First-principles data

a Si vacancy near the interface of SiO2 on Si0.75Ge0.25(110) strained to Si, 8.5 Å into the Si0.75Ge0.25 from interface 2, at a site bonded to 1 Ge + 3 Si by DFT-HSE06 (remark: one site in one model; one charge is only metastable; a nearby site is lower; a lower state of another sort isn't counted; this method missed its lab check) => (+1/0) charge transition level above the VBM of Si0.75Ge0.25 -0.27 eV, trap level (+1/0) below EC of Si0.75Ge0.25 1.16 eV, (+1/0) charge transition level above the VBM of amorphous SiO2 3.58 eV, Ec − E(+1/0), amorphous SiO2 3.89 eV
an O vacancy with added S near the interface of HfO2/SiO2 on Si0.75Ge0.25(001) strained to Si, 0.1 Å into the amorphous SiO2 from interface 1, the upper (001) face of Si0.75Ge0.25 against SiO2 by HISS (remark: one site in one model; one charge is only metastable; the defect moves or rebonds away from this site; includes a wider rearrangement of the stack; the same calculation in HSE06 missed its lab check) => (+2/+1) charge transition level above the VBM of Si0.75Ge0.25 -0.03 eV, (+2/0) charge transition level above the VBM of Si0.75Ge0.25 -1.57 eV, (+1/0) charge transition level above the VBM of Si0.75Ge0.25 -3.11 eV